Calculated properties

Q: What does r2SCAN+rVV10 with spin–orbit coupling give for vanadium on Mo's site beside O on Te's site in free-standing monolayer 2H-MoTe2 (remark: such values missed their lab check)?
A: The ε(-/2-) − E$_v$ is 1.66 eV, the E$_c$ − ε(-/2-) is -0.63 eV and the (-1/-2) transition level referenced to vacuum is -3.28 eV.

Q: What does G0W0@ωB97X-D3(BJ)//ωB97X-D3(BJ) give for gaseous MoCl(NCMe) (name: (acetonitrile)chloromolybdenum) (remark: not checked against measurements; a ground state's spin is unsure)?
A: The IE of occupied level 1, numbered from the top with degenerate levels merged is 7.1 eV, the IE of occupied level 2, numbered from the top with degenerate levels merged is 7.2 eV, the IE of occupied level 3, numbered from the top with degenerate levels merged is 7.9 eV, the IE of occupied level 4, numbered from the top with degenerate levels merged is 9.8 eV, the IE of occupied level 5, numbered from the top with degenerate levels merged is 10.3 eV and the IE of occupied level 6, numbered from the top with degenerate levels merged is 10.6 eV.

Task: estimate the optB88-vdW//rev-vdW-DF2 result for the reaction CH2C* → CH2* + C* on Al-terminated D023-ZrAl3(110) (remark: not checked against measurements).
Answer: reaction energy for separately adsorbed reactants and products 0.02 eV

Task: estimate the harmonic transition-state theory on RPBE//rev-vdW-DF2 result for hydrogen loss from adsorbed HCOOH (HCOOH* → COOH* + H*) on the Ir(211) slab carrying 1.6 preadsorbed C5H4Me groups per nm² (1.82 nm² cell) (remark: any barrier to entering the layer is left out).
Answer: log10 of the reactive sticking coefficient at 300 °C, neglecting site blocking by the layer -2.8

Task: estimate the LAK on r2SCAN geometries result for a metal with a share of the trapped electrons at an O vacancy holding one H (charge -1; with two electrons trapped on metals) in amorphous multicomponent oxide with In, Ga and Zn cations in a mole ratio of 3:2:1 (remark: such values missed their lab check; a learned potential made the glass; most sites may ionize in a larger cell; some sites include a lasting rearrangement of the glass; most sites are probably less stable than at charge +1).
Answer: average magnitude of C_Q(⁷¹Ga) over 18 such Ga sites 24.2 MHz, lowest gallium-71 quadrupolar coupling magnitude C_Q across 18 sites where the atom is gallium 5.8 MHz, absolute ⁷¹Ga C_Q (highest of 18 sites where that metal is Ga) 49.2 MHz, ⁷¹Ga NMR C_Q magnitude spread (1σ, 18 sites where that atom is Ga) 11.7 MHz, mean magnitude of the ⁷¹Ga quadrupole coupling constant C_Q over the 13 sites bonded to 3 O 25.3 MHz and mean magnitude of the ⁷¹Ga quadrupole coupling constant C_Q over the 3 sites bonded to 4 O 11.7 MHz

Task: estimate the r2SCAN with HSE06 band edges result for cadmium replacing boron in c-BP (in the growth that favours it most, with chemical potentials relative to the elements of -0.07 eV for Cd and -0.7 eV for B) (remark: not converged with the cell's size; not checked against measurements).
Answer: formation energy (charge +1, Fermi level at VBM) 4.51 eV, formation energy (charge 0, Fermi level at VBM) 4.93 eV, formation energy (charge -1, Fermi level at VBM) 5.86 eV and E$_{form}$ (E$_F$ at midgap) 4.87 eV

Q: What does ωB97M-V/SMD//B3LYP-D4 give for the third transition state in the aqueous cleavage of the Ge-Ge bond of Ge(OH)F2-GeH3 (a cluster model of germanium) by F⁻ (3 further explicit waters, etchant at 1 mol/L, associative path; at this point: 2 H transfers)?
A: The IAO net charge q(Ge) of the central atom is 1.88 e and the intrinsic atomic orbital (IAO) charge of the departing germanium is -0.35 e.

Q: What does r²SCAN give for an O atom (bonded to 2 In and 1 Zn at 1.93 to 2.12 Å) in amorphous In-Zn mixed oxide with a molar In-to-Zn ratio of 1:3 (defect-free, quenched sample 5) (remark: such values missed their lab check; a learned potential made the glass)?
A: The nuclear quadrupole coupling constant C_Q of ¹⁷O is 4.67 MHz and the EFG asymmetry parameter η is 0.21.

Task: estimate the r2SCAN+rVV10 result for a loss peak (mostly the Si-H stretch of SiH bonded to three Si) in the infrared difference spectrum (after less before, reacting groups only, field normal to the surface, 20 cm-1 line width) of the step SnH4(g) → SnH3* + H* (at two bonded surface atoms (bare Si and bare Si)) on Si(110) with adsorbed H covering the rest of the surface (1.3 nm² cell) (remark: the product may have lower forms).
Answer: harmonic frequency 2136 cm^-1

Q: What does r²SCAN give for chlorine replacing oxygen adjacent to lanthanum replacing aluminum in alpha-Al$_2$O$_3$ (space group R$\bar{3}$c) (charge +1, atom: O with 4 Al at 1.89 to 2.13 Å and 1 La at 2.68 Å, 2.7 Å from the defect)?
A: The ground-state partial charge on oxygen from Bader analysis is -1.66 e and the Δq$_{Bader}$(O) relative to the pristine bulk is 0.01 e.

Q: What does rev-vdW-DF2 give for SiCl$_2$CH$_3$ on the Mo/Si-terminated (110) surface of tetragonal MoSi$_2$?
A: The Bader charge on the adsorbate (net) is -0.55 e, the adsorption-induced work function change at a coverage of one adsorbate per 1.25 nm² is 0.00 eV and the ω$_{max}$ of the adsorbate (harmonic) is 3038 cm^-1.

Q: What does RPBE ΔSCF on r2SCAN+rVV10 geometries give for a surface Co atom (bonded to 9 Co, and to Si of the adsorbate; level with the adsorbate-free surface's top heavy atom) beside the adsorbed product of the step SiCl4 → SiCl3* + Cl* on bare Co(0001) surface (coverage 1.19 per nm²) (remark: its lab check passed, but had no case like this; the product may have lower forms; about the mean of a spin-split line)?
A: The ΔBE(Co 2p3/2) vs. the substrate peak is 0.04 eV.

Task: estimate the ωB97M-V/SMD//B3LYP-D4 result for the Si-N bond-breaking reaction in wet etching of silicon nitride (modeled as a Si(NHSiH$_3$)(NH$_2$)$_2$-NH$_2$ cluster) by aqueous HF$_2$⁻ with NH$_4$⁺ (3 further explicit waters, etchant at 1 mol/L, its parts already together, associative path) (remark: this method missed its lab check; ωB97M-V's Si-N barriers are far below those from measured etch rates).
Answer: maximum Gibbs energy rise from the reactants or any minimum to a later transition state at 25 °C 25.2 kJ/mol and decadic logarithm of the Eyring–Polanyi rate per bond in s⁻¹ at 25 °C with the pre-formed etchant complex at 1 mol dm⁻³ 8.4

Task: estimate the r²SCAN result for Sc on Mg's site next to Sc on Mg's site in MgO (space group Fm-3m) (in its lowest form at each charge) (remark: not checked against measurements).
Answer: defect relaxation volume for q = 0 11.0 Å3

Q: What does r2SCAN with HSE06 band edges give for Bi on Al's site in GaAl7N8 (space group Cm) (an ordered alloy, on the 4b site with 4 N neighbours at a mean 1.89 Å, in the growth that favours it most, with chemical potentials relative to the elements of 0 eV for Bi and -2.23 eV for Al) (remark: the defect may not keep this charge in a larger cell; not checked against measurements)?
A: The formation energy (charge -3, Fermi level at VBM) is 21.05 eV.

Task: estimate the RPBE on rescaled r2SCAN geometries result for the B-C pair (interstitial B and interstitial C) in Ru (space group P63/mmc) (96-site supercell) (remark: not checked against measurements; may not be converged with the cell's size).
Answer: binding energy of the lowest-energy configuration found (positive = attractive) 0.050 eV

Q: What does r²SCAN give for an In atom (with a share of the trapped electrons; neighbours O at 2.11, 2.15 and 2.17 Å; nearest metal Zn at 2.52 Å; 1.65 Å from the defect) at an O vacancy with one H 3.5 Å away (charge -1; as H on metal; the missing O was bonded to 1 In and 3 Zn; the metals nearest to the vacant site are In at 1.6 Å, Zn at 1.9 Å, Zn at 2.6 Å, Zn at 2.6 Å and Zn at 3.0 Å) in amorphous In-Zn mixed oxide with a molar In-to-Zn ratio of 1:5 (remark: a learned potential made the glass; metals trap two of the electrons, and in HSE06 such forms are almost never as stable as charge +1; includes a lasting rearrangement of the glass)?
A: The sphere-projected s population difference for the same atom (defective minus defect-free) is 0.22.

Task: estimate the r2SCAN+rVV10 result for a free-standing HfO$_2$ slab (parent phase: polar orthorhombic Pca21, orientation: (111), cation layers: 10) (polar axis c, bare) (remark: this method missed its lab check).
Answer: percent change in the distance between cation planes 7 and 8 with respect to the bulk (counting from the positively polarized surface) 0.7 %, percent change in the distance between cation planes 8 and 9 with respect to the bulk (counting from the positively polarized surface) 0.6 % and percent change in the distance between cation planes 9 and 10 with respect to the bulk (counting from the positively polarized surface) 0.2 %

Q: What does r2SCAN+rVV10 give for the short-circuited TiN(111)/Pca2_1-Hf$_{0.5}$Zr$_{0.5}$O$_2$(001)/TiN(111) heterostructure with each electrode terminated by its Ti plane (8 cation planes thick, ordered alloy, rock-salt TiN strained to fit the film, abrupt single-domain model, polarization counted from cubic fluorite, polarized from bottom to top, with one added O atom in the top electrode, one per 79 Å², neutral cell) (remark: not checked against measurements; an electrode reconstructed; the defect may be spread over several sites; the film became distorted at an interface)?
A: The E$_f$ of the added O vs. O$_2$ at 0 K (uncorrected) is -5.06 eV, the defect-induced change in total Bader electron population of the bottom electrode's host atoms is 0.08, the defect-induced Bader electron gain of the top electrode's own atoms is -0.71, the Bader charge of the added O is -1.46 e and the depth of the added O past the electrode's first metal plane is 1.07 Å.

Task: estimate the r2SCAN-D4/SMD//B3LYP-D4 result for the aqueous HO$_2$⁻ etch step that breaks the Zr-O bond of the ZrO$_2$ model cluster Zr(OH)$_3$-OZr(OH)$_3$ but not the etchant's O-O bond (3 further explicit waters, etchant at 1 mol/L, a path on which the metal first binds the new group) (remark: this method missed its lab check; includes the metal's uptake of water; the metal may hold too few waters; forms with a further bridge, which can be much lower, were left out).
Answer: ΔG(separated reactants → reactant complex) at 25 °C -90.0 kJ/mol, free energy of the Zr–O bond-forming transition state TS1 relative to the isolated reactants at 25 °C -76.3 kJ/mol, Gibbs free energy at 25 °C of intermediate Int1 (after the metal binds a new ligand other than water, before bond cleavage) referenced to the infinitely separated reactants -114.2 kJ/mol, relative Gibbs energy ΔG of INT2 (bond uncleaved, incoming non-water group bound to the metal, 25 °C, separated reactants as zero) -123.4 kJ/mol, Gibbs free energy change at 25 °C from the isolated reactants to the third transition state (transfer of hydrogen) -86.1 kJ/mol and G$_{rel}$ of intermediate 3 (bond intact, new non-H2O ligand on metal, zero at separated reactants, 25 °C) -137.4 kJ/mol

Q: What does harmonic transition-state theory on RPBE//rev-vdW-DF2 give for the reaction AlH2(dmap)* → AlH(dmap)* + H* on Al/Cu-terminated η2-CuAl(001) (axes b < c < a) (dmap: 1-dimethylamino-2-propoxide)?
A: The log10 k$_f$(200 °C) in s⁻¹ is 6.1, the log10 k$_f$(300 °C) in s⁻¹ is 7.4, the log10 k$_f$(400 °C) in s⁻¹ is 8.4, the log10(k$_{rev}$/s⁻¹) at 300 °C, per site at unit coverages is 8.8 and the log10 of the reactive sticking coefficient at 300 °C is -0.2.

Q: What does HSE06 on r2SCAN geometries give for an O atom (bonded to 1 In and 2 Ga at 1.82 to 2.14 Å) in amorphous In-Ga oxide (In:Ga = 3:1) (defect-free, quenched sample 8) (remark: such values missed their lab check; a learned potential made the glass)?
A: The nuclear quadrupole coupling constant C_Q of ¹⁷O is 6.00 MHz.

Q: What does HSE06 on r2SCAN geometries give for a Zn atom (bonded to 4 O; 3.96 Å from the defect) (the lower in coupling of 2 such) at an O vacancy holding one H (charge +1; as H on metal; the missing O was bonded to 3 Ga; nearest metals Ga at 1.9 Å, Ga at 2.4 Å, Ga at 2.8 Å, Zn at 2.9 Å and Zn at 3.4 Å) in amorphous Ga-Zn mixed oxide with a molar Ga-to-Zn ratio of 1:1 (remark: such values missed their lab check; a learned potential made the glass)?
A: The ⁶⁷Zn quadrupolar coupling constant C_Q is -17.6 MHz.

Q: What does RPBE give for Te migration in bulk fcc Rh (remark: the same calculation in r2SCAN missed its lab check)?
A: The energy difference between substitutional Te and the most stable state of Te there is 0.00 eV and the energy of the Te_Rh–v_Rh pair above the most favourable Te configuration there is 1.16 eV.

Task: estimate the GGA-PBEsol result for wz-AlN:Zn,Ti with 8.33% Zn and 8.33% Ti as percentages of all cation sites ((0001) film at +2% biaxial strain, one quasi-random Al40Zn4Ti4N48 cell, uniform polarization reversal through the layered hexagonal structure) (remark: not checked against measurements).
Answer: energy barrier for polarization reversal 189.5 meV per formula unit, energy of the switched state relative to the initial state, with the dopant sites unchanged 2.3 meV per formula unit and spontaneous polarisation along c, taken as half the switched charge 118.8 μC/cm²

Q: What does r2SCAN on r2SCAN+rVV10 geometries give for the reaction Si-C + HBr → Si-Br + H-C of one molecule with one Si-C bond in amorphous SiOCN network in which 11% of the atoms are hydrogen (simulation cell Si$_{40}$O$_{40}$N$_{18}$C$_{10}$H$_{14}$) (at one 1.88 Å bond picked as typical, with the attacked Si bonded to 2 O, 1 N and 1 C, and the leaving C to 2 H and 2 Si at angles of 106°, 106° and 129° to the bond) (remark: barely checked against measurements; the glass is a bond-switching model; probably about 0.2 eV too low, to judge by coupled cluster on molecules)?
A: The transition-state energy relative to the gas-phase molecule and pristine glass is 1.99 eV and the E$_{TS}$ − E(lowest state of the molecule beside the bond) is 2.22 eV.

Task: estimate the ωB97X-D3(BJ) result for IrCl3 + SiH3N(CH3)2 → Ir(N(CH3)2)Cl2 + SiH3Cl (ligand exchange, gas phase).
Answer: ΔS‡(298 K, 1 bar) relative to separated reactants on the singlet surface -212.0 J/(mol K) and ΔZPVE from the separated reactants to the singlet TS 7.0 kJ/mol

Task: estimate the TASK result for H interstitial close to the Ge(001)/Al$_2$O$_3$ interface (0.9 Å into the amorphous Al2O3 from interface 1, the upper (001) face of Ge against Al2O3, bonded to 1 O at charge +1, bonded to 1 O at charge -1) (remark: one site in one model; a metastable level in HSE06; includes a wider rearrangement of the stack; the H stays a proton, with its electrons on the stack's own atoms; the same calculation in HSE06 missed its lab check).
Answer: thermodynamic transition level ε(+1/0) relative to the Ge valence band maximum 0.57 eV

Task: estimate the CCSD(T)//PBE0-D3(BJ) result for the gas-phase reaction Al(OAc)3 → Al(OAc)2 + OAc (remark: not checked against measurements; the program warned about an electronic state).
Answer: reaction enthalpy for bond cleavage at 298 K 588.9 kJ/mol

Q: What does PBE0-D3(BJ)/SMD//B3LYP-D4 with no outer waters and a literature proton hydration energy give for the formation of neutral [Sn(NO$_3$)(OH)(H$_2$O)] plus H$_2$O and H⁺ from the [Sn(NO$_3$)(H$_2$O)$_3$]⁺ cation in water (ligand, in any protonation state: nitrate) (remark: the same calculation in ωB97M-V/SMD missed its lab check; the method's mean absolute error on like measurements is 4.1 log units)?
A: The acid dissociation constant (pKa) at 25 °C is 0.8.

Task: estimate the r2SCAN on HSE06 geometries result for lithium replacing gallium adjacent to tin replacing gallium in α-GaN (charge 0, spin 1/2, about C1 symmetry, nucleus: Ga with 4 N at 1.92 to 1.95 Å, 1.95 Å from the atom with the most spin) (remark: the isotropic part lacks core polarization; in a test radical the isotropic part was over 25% off the all-electron value).
Answer: isotropic hf interaction constant a of ⁶⁹Ga -96.1 MHz and axial hyperfine coupling constant b of ⁶⁹Ga (with A∥ = a + 2b) 2.28 MHz

Task: estimate the RPBE//r2SCAN+rVV10 result for the reaction Si2Cl6 → SiCl3* + SiCl3* (dissociative adsorption; SiCl3 = trichlorosilyl) on bare Ge(100), with buckled dimers (p(2×2)) (1.28 nm² cell) (remark: not checked against measurements).
Answer: reaction energy relative to the separated reactants -0.78 eV